Calculated properties

With DD-r2SCANH, we obtain for MgCd2S3 in I-4m2 (+1.5% uniaxial strain along [001], other dimensions held) a computed smallest direct gap of 3.237 eV.
Calculations on rhombohedral CsNa₂RhCl₆ in R3̄, no. 148 (at 6 GPa) with MS2 yield a computed smallest direct gap of 2.798 eV.
With r2SCAN meta-GGA, we obtain for hexagonal SrHOI in P6₃mc, no. 186 a computed smallest direct gap of 4.145 eV.
With HSE06 hybrid DFT, we obtain for trigonal Pb₃SSe₂ in P3̄m1, no. 164 a computed smallest direct gap of 0.797 eV.
With r2SCAN50, we obtain for Ba2Ag5LaSe5S in Cm (+1% biaxial strain in the (010) plane) a computed smallest direct gap of 4.545 eV.
Calculations on tetragonal AgMn₂GaTe₄ in I4̄2m, no. 121 with HSE06 hybrid DFT yield a computed smallest direct gap of 2.188 eV and a largest spin moment on one atom of 4.598 μB.
With MN15-L, we obtain for trigonal Sn₂PtSe₆ in P3̄1m, no. 162 (ε_biax = +1.5% in the (0001) plane) a computed smallest direct gap of 1.301 eV.
Calculations on pyrochlore LHO in Fd3̄m, no. 227 with DD-RSH-CAM yield a computed smallest direct gap of 7.311 eV.
With r2SCAN meta-GGA, we obtain for rhombohedral TiSi₃C₄ in R3m, no. 160 (at 8 GPa) a computed smallest direct gap of 1.804 eV.
With DFT (PBEsol), we obtain for zincblende magnesium telluride a computed smallest direct gap of 2.346 eV. When it is measured, the band gap is 3.4 eV (zincblende, direct, low temperature).
Calculations on monoclinic Sr₂BiNbO₆ in C2/m, no. 12 (fixed Ba₂BiNbO₆ cell) with DD-RSH-CAM yield a computed smallest direct gap of 3.969 eV.
With r2SCAN meta-GGA, we obtain for monoclinic CdZn₃W₄O₁₆ in P2, no. 3 (ε_biax = +1% in the (100) plane) a computed smallest direct gap of 3.426 eV.